Simulation summary

Q: What does DFT (r2SCAN) give for Pt in hcp Ru at the symmetric tilt grain boundary with boundary plane (10-12) and rotation axis [1-210] (one solute atom per 0.69 nm²) (remark: this method missed its lab check)?
A: The ΔE_seg for the most stable segregation site, bulk Ru substitutional reference (negative = attractive) is -0.18 eV.